MgAuB4 [P6/mmm], 1 + 1 superlattice by GGA-PBEsol => formation energy per atom 0.25 eV/atom
Pt3Pd3Nb2 [Pmmn, #59], 2 + 2 superlattice by MACE-MPA-0 (machine-learned potential) => bulk modulus B0 235 GPa
Ti6MoFe [Pm-3] by DFT-LDA => electronic DOS in a window of about ±0.4 eV centered on the Fermi energy 1.709 states/eV per atom
MoCs2I3Br3 [P-3m1, #164], 2 + 2 superlattice by HSE => maximum local spin moment 1.798 μ_B